DFT results

With DFT-HSE06, we obtain for Cr$_{2}$Ni$_{2}$AgAu$_{3}$ in Fmmm (remark: doubtful) a mean atomic volume of 16.0 Å^3/atom.
Calculations on KNaPuCl$_{6}$ in Cm ((001)-plane biaxial strain: +1%) with DFT-PBEsol yield a maximum local spin moment of 4.280 μ_B, a total energy per atom referenced to zero strain of -0.016 meV atom⁻¹ and a mean in-plane normal stress in the tension-positive convention of 0.106 GPa.